DFT results

At the r²SCAN level, the H–F complex (H_i–F_i) in monoclinic zirconium oxide (charge 0, C1 symmetry, atom: the defect's H, with 1 O and 1 Zr as neighbours) (remark: the structure may be metastable in r2SCAN) shows a bond angle O-H-Zr of 66 degrees, a distance H···O (to the nearest acceptor that the O-H faces) of 1.86 Å, a distance O···O (to the nearest acceptor that the O-H faces) of 2.51 Å and an angle O-H···O (to the nearest acceptor that the O-H faces) of 122 degrees.